Simulation summary

Compound & Symmetry & Theory & Atomic volume [A^3/atom] \\
\hline
ordered Ga$_{0.5}$Al$_{0.5}$Sb & P3m1, trigonal & GGA-PBEsol & 29.0 \\
CdO$_3$Pb & Pm$\bar{3}$m, cubic & MACE-MPA-0 (machine-learned potential) & 14.8 \\